DFT results

Task: estimate the DD-PBE0 on HSE06 geometries result for a Fe substitutional on Si in 4H-SiC (P6_3mc) (4H, q = -2, S = 2, Si(h) site, approx. Cs symmetry) (remark: sensitive to the k-mesh).
Answer: combined contribution of all carbon atoms to the net spin magnetisation 0.39 electrons, combined contribution of all iron atoms to the net spin magnetisation 3.36 electrons and combined contribution of all silicon atoms to the net spin magnetisation 0.25 electrons